Simulation summary

Compound  Symmetry  Case  Functional  Remark  Lattice thermal conductivity at 200 K [W/(m K)]  Lattice thermal conductivity at 400 K [W/(m K)]  Lattice thermal conductivity at 600 K [W/(m K)]
β-carborundum  -  Mnᵢ center, charge +1, no free-carrier scattering, 1e20 defects/cm³  HSE06 (partly with r²SCAN force constants) + T-matrix and Boltzmann transport  the same calculation in r2SCAN missed its lab check on dopants that give free carriers; the defect's scattering is probably a little low; may not be converged in the phonon mesh  395  211  149
c-diindium trioxide  -  Cd_In center, C2-symmetric In site, charge -1, no free-carrier scattering, 1e20 defects/cm³  HSE06 (partly with r²SCAN force constants) + T-matrix and Boltzmann transport  the same calculation in r2SCAN missed its lab check on dopants that give free carriers; the defect's scattering is probably a little low  20.7  9.01  6.07
diamond (carbon)  -  Cuᵢ center, charge -2, 1 unpaired electron, no free-carrier scattering, 1e20 defects/cm³  HSE06 (partly with r²SCAN force constants) + T-matrix and Boltzmann transport  the same calculation in r2SCAN missed its lab check on dopants that give free carriers; leaves out scattering by the defect's spin or reorientation; from a small supercell, whose images affect the defect strongly  586  338  318
gallium(III) antimonide-I  -  Ta_Ga center, neutral, 2 unpaired electrons, 1e20 defects/cm³  PBEsol (partly with r²SCAN force constants) + T-matrix and Boltzmann transport  the same calculation in r2SCAN missed its lab check; leaves out scattering by the defect's spin or reorientation; the host's gap nearly or wholly closes in this functional; sensitive to a small gap between the defect's levels  19.6  11.1  7.69
wurtzite aluminium nitride  -  Ptᵢ center, neutral, 1e20 defects/cm³, averaged over directions  r²SCAN + T-matrix and Boltzmann transport  this method missed its lab check  87.2  66.6  53.5
zinc-blende aluminium antimonide  -  Feᵢ center, charge +1, 3 unpaired electrons, no free-carrier scattering, 1e20 defects/cm³  PBEsol (partly with r²SCAN force constants) + T-matrix and Boltzmann transport  the same calculation in r2SCAN missed its lab check on dopants that give free carriers; the defect's scattering is probably a little low; leaves out scattering by the defect's spin or reorientation; sensitive to a small gap between the defect's levels  31.6  17.5  12.0
wurtzite ZnO  P63mc  Co on Zn's site, charge +1, 4 unpaired electrons, no free-carrier scattering, 1e20 defects/cm³, averaged over directions  r²SCAN + T-matrix and Boltzmann transport  this method missed its lab check on dopants that give free carriers; the defect's scattering is probably a little low; leaves out scattering by the defect's spin or reorientation; the change in the bonds probably reaches beyond the atoms calculated  71.8  30.9  18.9